1. CoFe (001) in Imma, 7.9 Å film: LDA electronic DOS in a window of about ±0.2 eV centered on the Fermi energy 0.861 states/eV per atom, spin polarisation of the electronic states near the Fermi level -57.20 %, largest local magnetic moment (spin contribution) 2.852 Bohr magnetons
2. trigonal iron thiogallate: rev-vdW-DF2 electronic DOS in a window of about ±0.2 eV centered on the Fermi energy 0.612 states/eV per atom, spin polarisation of the electronic states near the Fermi level -47.75 %, largest local magnetic moment (spin contribution) 3.237 Bohr magnetons
3. L12 MnPt3 (111), 4.5 Å film: r2SCAN (remark: doubtful) electronic DOS in a window of about ±0.2 eV centered on the Fermi energy 0.739 states/eV per atom
4. TiSiGe (110) in F222, 6.3 Å film: optB88-vdW electronic DOS in a window of about ±0.2 eV centered on the Fermi energy 0.493 states/eV per atom
5. SnCuO2 in P4mm, sheet, 2 layers: LDA (remark: doubtful) electronic DOS in a window of about ±0.2 eV centered on the Fermi energy 0.269 states/eV per atom
6. α-hafnium (11-20), 9.6 Å film: PBEsol (remark: doubtful) electronic DOS in a window of about ±0.2 eV centered on the Fermi energy 0.799 states/eV per atom
7. MgSi (010) in P-1, 5.8 Å film: BLYP electronic DOS in a window of about ±0.2 eV centered on the Fermi energy 0.308 states/eV per atom
8. Ti2PtZn in P4mm, (110) surface, 9.1 Å film: PBE electronic DOS in a window of about ±0.2 eV centered on the Fermi energy 0.820 states/eV per atom
9. TaRu (11-20) in R-3m, 4.4 Å film: PBEsol electronic DOS in a window of about ±0.2 eV centered on the Fermi energy 1.143 states/eV per atom
10. TiCrC2 in R-3m, (11-20) surface, 8.8 Å film: LDA electronic DOS in a window of about ±0.2 eV centered on the Fermi energy 0.476 states/eV per atom
11. TiMoN2 (10-10) in P-3m1, 9.9 Å film: PBEsol electronic DOS in a window of about ±0.2 eV centered on the Fermi energy 0.436 states/eV per atom
12. AgCuS2 in P21/c: PBEsol+D3(BJ) electronic DOS in a window of about ±0.2 eV centered on the Fermi energy 0.383 states/eV per atom
13. W2Ni (101) in I4/mmm, 8.9 Å film: PBEsol electronic DOS in a window of about ±0.2 eV centered on the Fermi energy 0.844 states/eV per atom
14. TaC, (110) film, about 8 Å thick, with W for the outermost Ta: PBEsol electronic DOS in a window of about ±0.2 eV centered on the Fermi energy 0.568 states/eV per atom
15. TaMnGe4 (100) in C2/m, 4.1 Å film: PBEsol electronic DOS in a window of about ±0.2 eV centered on the Fermi energy 0.798 states/eV per atom, spin polarisation of the electronic states near the Fermi level -3.72 %, largest local magnetic moment (spin contribution) 2.591 Bohr magnetons
16. WC-type niobium mononitride (11-20), 7.3 Å film: r2SCAN electronic DOS in a window of about ±0.2 eV centered on the Fermi energy 0.494 states/eV per atom
17. PdNiGeSi (001) in P21, 5.6 Å film: r2SCAN+rVV10 electronic DOS in a window of about ±0.2 eV centered on the Fermi energy 0.397 states/eV per atom
18. ordered Sn0.5Ge0.5 (11-20) in P63/mmc, 4.1 Å film: LDA electronic DOS in a window of about ±0.2 eV centered on the Fermi energy 0.631 states/eV per atom
19. SrAgCuSi in R3m: PBEsol electronic DOS in a window of about ±0.2 eV centered on the Fermi energy 0.319 states/eV per atom, average v_F 7.355 10⁵ m/s
20. NaAlGe (100) in P4/nmm, 8.3 Å film: PBE (remark: doubtful) electronic DOS in a window of about ±0.2 eV centered on the Fermi energy 0.117 states/eV per atom
21. CoAg2Cu in Ama2, (100) surface, 8.6 Å film: PBEsol electronic DOS in a window of about ±0.2 eV centered on the Fermi energy 0.928 states/eV per atom, spin polarisation of the electronic states near the Fermi level -68.49 %, largest local magnetic moment (spin contribution) 1.676 Bohr magnetons
22. MgIn3 in Pm-3m: PBEsol+D3(BJ) electronic DOS in a window of about ±0.2 eV centered on the Fermi energy 0.418 states/eV per atom, average v_F 12.20 10⁵ m/s
23. Au3Mg2 in P-3m1: r2SCAN electronic DOS in a window of about ±0.2 eV centered on the Fermi energy 0.322 states/eV per atom
24. FeCoB in Fmmm: PBEsol electronic DOS in a window of about ±0.2 eV centered on the Fermi energy 0.812 states/eV per atom, spin polarisation of the electronic states near the Fermi level -19.07 %, largest local magnetic moment (spin contribution) 1.808 Bohr magnetons
25. PtAu, thin (110)-oriented layer, about 12 Å thick ({100} on the underlying cubic axes), with Pd for the outermost Au: PBE (remark: doubtful) electronic DOS in a window of about ±0.2 eV centered on the Fermi energy 1.248 states/eV per atom
26. ordered Hf0.5Ti0.5Si in Pmc21: LDA electronic DOS in a window of about ±0.2 eV centered on the Fermi energy 0.275 states/eV per atom
27. FeB-type hafnium monosilicide in Pnma: PW91 electronic DOS in a window of about ±0.2 eV centered on the Fermi energy 0.215 states/eV per atom
28. Pd2BC2 in I4/mmm: PBE electronic DOS in a window of about ±0.2 eV centered on the Fermi energy 0.350 states/eV per atom
29. ScV4N5 (101) in P4/mmm, 5.6 Å film: PBEsol (remark: doubtful: the cells may differ in a second way, such as a distortion that only some of them made, so their differences needn't come from the stated change) electronic DOS in a window of about ±0.2 eV centered on the Fermi energy 0.703 states/eV per atom
30. Zr3Al, (0001) film, about 10 Å thick: WC electronic DOS in a window of about ±0.2 eV centered on the Fermi energy 1.510 states/eV per atom
31. α-Ti in P63/mmc: LDA electronic DOS in a window of about ±0.2 eV centered on the Fermi energy 1.136 states/eV per atom, average v_F 2.634 10⁵ m/s
32. L12 Fe3Pd (111), 6.5 Å film: r2SCAN electronic DOS in a window of about ±0.2 eV centered on the Fermi energy 1.058 states/eV per atom, spin polarisation of the electronic states near the Fermi level -82.49 %, largest local magnetic moment (spin contribution) 3.116 Bohr magnetons